Ru2Al3 (I4/mmm), V migration by the vacancy mechanism, on Al's site, paired with a vacancy of Al
functional: optB86b-vdW on r2SCAN geometries
remark: not checked against measurements
vacancy–solute binding energy, positive for attraction: 0.24 eV

monoclinic tungstic oxide (P21/c), Sr-on-W substitution (SrW)
functional: DD-RSH-CAM
(−2/−4) defect level above the top of the valence band: 2.59 eV
(−2/−4) defect level below the bottom of the conduction band: 1.27 eV

α-gallia (R-3c), La-on-Ga substitution (LaGa), charge-neutral defect, La displaced from the lattice site after relaxation
functional: PBEsol (partly with r2SCAN force constants) + T-matrix
remark: not checked against measurements; the change in the bonds probably reaches beyond the atoms calculated
lowest phonon resonance frequency (sharp or broad resonance) in the scattering phase shifts: 2.6 THz

SiO2(101) surface in the α-cristobalite phase with a silanol number of 4.9 OH/nm² (single silanols), etch step (*CH2)SiF(CH3)2 + H2O(g) → *CH3 + SiF(CH3)2(OH)(g) (H2O breaking the last Si-C back bond), computational cell spanning 1.63 nm² in the surface plane
functional: RPBE//r2SCAN+rVV10
remark: not checked against measurements
energy of adsorption before reaction (negative = favourable): -0.31 eV
ΔE (separated reactants → separated products): -1.02 eV
energy of the separated products relative to the separated reactants for the best site found: -1.06 eV
reaction energy before product desorption (relative to isolated reactants): -0.99 eV
desorption energy of the gas-phase product: -0.04 eV

HfZrO4 (Pc), La on Zr's site next to interstitial H, polar orthorhombic phase, Hf and Zr in alternate (001) planes, charge +1, spin 1/2, about C1 symmetry, nucleus: La with 8 O at 2.30 to 2.91 Å and 1 H at 2.92 Å, part of the defect, 2.31 Å from the atom with the most spin
functional: DD-PBE0 on HSE06 geometries
remark: a lower, rearranged state exists; the isotropic part lacks core polarization
A_iso(¹³⁹La): 122 MHz
axial component T of the ¹³⁹La A-tensor (A∥ = a_iso + 2T): 49.7 MHz

(CH3)2NNH2(a) → CH3N(CH2)NH2(a) + H(a) on Ir(111) precovered with 1.9 hexafluoroacetylacetonato ligands/nm², 1.61 nm² cell, hfac: hexafluoroacetylacetonate
functional: r2SCAN+rVV10//rev-vdW-DF2
remark: the same calculation in rev-vdW-DF2 missed its lab check on clean surfaces' barriers; any barrier to entering the layer is left out
Ea,app (from the gas-phase reactant): -1.85 eV

amorphous mixed oxide of indium, gallium and zinc in the atomic proportions 2:3:1, Ga atom (bonded to 4 O at 1.82 to 1.93 Å), defect-free quenched configuration #3
functional: r2SCAN with semicore states
remark: such values missed their lab check; a learned potential made the glass
⁷¹Ga quadrupolar coupling constant C_Q: 22.2 MHz

a-InGaZnO4 (cooling rate 3 K/ps), O atom (bonded to 3 In and 1 Ga; 3.30 Å from the defect) at an O vacancy holding one H (charge +1; as H on metal; the missing O was bonded to 1 In, 1 Ga and 1 Zn; nearest metals Zn at 1.8 Å, In at 2.0 Å, Ga at 2.5 Å, Ga at 3.3 Å and In at 3.7 Å)
functional: r2SCAN
remark: such values missed their lab check; a learned potential made the glass
¹⁷O quadrupolar coupling constant C_Q: 3.35 MHz
ηQ: 0.69